DFT results

Q: What does r2SCAN give for CdUO4 (R-3m)?
A: The electron effective mass is 3.80 m_e.

Task: estimate the r2SCAN result for MgCdP2O7 (C2).
Answer: mean Bader charge (Mg) 1.79 e, mean Bader charge (Cd) 1.44 e, mean Bader charge (P) 3.89 e and mean Bader charge (O) -1.57 e

Task: estimate the r²SCAN+rVV10 result for Pb2KCl5 (P21/c).
Answer: nearest neighbours (Pb–Cl) 2.84 Å and nearest neighbours (K–Cl) 3.15 Å

Q: What does r2SCAN give for CuCeOSe (P4/nmm)?
A: The effective density of valence states at 300 K is 5.7e+20 per cm³, the distance to the next valence band of its spin is 0.03 eV and the distance to the valence top of the other spin is 1.03 eV.

Task: estimate the r²SCAN+U result for CeLiNa2Br6 (P21/c).
Answer: nearest neighbours (Li–Br) 2.70 Å, nearest neighbours (Ce–Br) 2.90 Å and nearest neighbours (Na–Br) 3.00 Å

Q: What does HSE06 give for AgNa2Cs3F9 (P-3m1)?
A: The calculated least direct gap is 0.37 eV.

Task: estimate the r2SCAN result for Ba2Cu2In (C2/c).
Answer: volume 28 Å³/atom

Task: estimate the r2SCAN result for ZnFe6Ge6 (P6/mmm).
Answer: resistivity times mean free path along worst axis 40.7 ×10⁻¹⁶ Ω m²

Q: What does r²SCAN+rVV10 give for C15H8ClN2O3Re (C2/m)?
A: The energy above hull is 207 meV/atom, the cohesive energy is 5.64 eV/atom, the density is 2.39 g/cm³ and the formation energy with spin-orbit coupling is -0.246 eV/atom.

Task: estimate the r²SCAN+U+rVV10 result for C2H12F4N2O2V (P21).
Answer: other spins edge below the valence band top 2.43 eV and other spins edge above the conduction band bottom 0.75 eV

Task: estimate the r2SCAN result for SnRh4Ca2Sb3 (P-4m2).
Answer: calculated band gap with spin-orbit coupling 0.00 eV

Q: What does r2SCAN give for AuCu3-type Sn3Gd?
A: The interband ε2 (3 eV) is 13 and the interband ε2 (5 eV) is 7.3.

Task: estimate the r²SCAN+rVV10 result for PrPoCl (P4/nmm).
Answer: electron mass (in the ab plane) 0.31 m_e and electron mass (along c) 0.95 m_e

Q: What does r2SCAN give for Pt4LaSi12 (Im-3)?
A: The volume is 17 Å³/atom.

Task: estimate the r2SCAN result for Rh2Sr3P (R-3c).
Answer: states at the Fermi level per eV per atom of its element (Sr 4d) 0.24, states at the Fermi level per eV per atom of its element (Rh 4d) 0.61 and states at the Fermi level per eV per atom of its element (P 3p) 0.55

Task: estimate the r²SCAN shifted to the HSE06 gap result for Ga2ZnGeN4 (I-42m).
Answer: refractive index at long wavelengths 2.25, electronic permittivity 5.04, refractive index at 589 nm 2.32, birefringence at long wavelengths 0.002, birefringence at 589 nm 0.005 and Abbe number 19

Task: estimate the r2SCAN result for Rh5MnSc2B2 (P4/mbm).
Answer: magnetisation 0.37 T and spin polarisation at Fermi level 27 %

Task: estimate the r2SCAN result for GdCl3 (P63/m).
Answer: mean spins with what they induce (Gd) 7 μB

Task: estimate the r2SCAN result for Ba3Mn3N5 (P-1).
Answer: mean Bader basin volume (Ba) 25.3 Å³, mean Bader basin volume (Mn) 11.2 Å³ and mean Bader basin volume (N) 15.6 Å³

Task: estimate the r²SCAN+rVV10 result for C7H14ClNO6 (P-1).
Answer: electron effective mass 26.00 m_e

Q: What does r2SCAN give for Cu5Al (Cmmm)?
A: The volume is 12 Å³/atom.

Q: What does r2SCAN give for HfTi2TaN4 (P2/m)?
A: The permittivity at 633 nm (ε1) is -15 and the permittivity at 633 nm (ε2) is 3.6.

Q: What does r2SCAN give for Mo3Hf2Si (P63/mmc)?
A: The mean interband ε2 from 800 to 2500 nm is 46.

Q: What does r2SCAN give for Ga3Ir2Ca2 (C2/m)?
A: The field gradient Vzz (Ca) is -3.84 ×10²¹ V/m², the field gradient's asymmetry (Ca) is 0.35, the quadrupole coupling size (Ca) is 3.79 MHz and the highest NQR line (Ca) is 0.801 MHz.

Q: What does r2SCAN give for Zn4Au3MgLa2 (P-4m2)?
A: The shear modulus is 20.7 GPa, the Young's modulus is 57.4 GPa, the Poisson ratio is 0.38, the density is 9.17 g/cm³, the hydrostatic bulk modulus is 82.2 GPa and the universal anisotropy index is 1.1.

Q: What does r2SCAN give for IrNi2Fe5 (I4/mmm)?
A: The elastic constant (C11) is 287 GPa, the elastic constant (C12) is 125 GPa, the elastic constant (C13) is 180 GPa, the elastic constant (C33) is 245 GPa, the elastic constant (C44) is 114 GPa and the elastic constant (C66) is 92.5 GPa.

Q: What does r2SCAN give for BaPt2In (R-3m)?
A: The wavelength (dip in reflectance) is 460 nm and the reflectance (dip in reflectance) is 39 %.

Task: estimate the r2SCAN result for Ni5Pt2 (C2/c).
Answer: states at the Fermi level 1.03 per eV per atom

Task: estimate the r2SCAN result for Ga2V6P (P-62m).
Answer: electrons per atom (filled shells, V 3d) 4.0, band centre from the Fermi level (filled shells, V 3d) -1.72 eV, electrons per atom (filled shells, Ga 4s) 1.2, band centre from the Fermi level (filled shells, Ga 4s) -7.04 eV, electrons per atom (filled shells, Ga 4p) 2.6 and band centre from the Fermi level (filled shells, Ga 4p) -2.81 eV

Q: What does r2SCAN give for Zn3ZrMg (Cmcm)?
A: The electrons per atom (filled shells, Zr 4d) is 3.7, the band centre from the Fermi level (filled shells, Zr 4d) is -1.80 eV, the electrons per atom (filled shells, Zn 3d) is 10 and the band centre from the Fermi level (filled shells, Zn 3d) is -7.45 eV.

Task: estimate the r²SCAN+U result for CoBiNaF6 (P-31c).
Answer: volume 14 Å³/atom

Task: estimate the r2SCAN result for Y3MgAl (Cmcm).
Answer: magnetic moment 0.0 μB/atom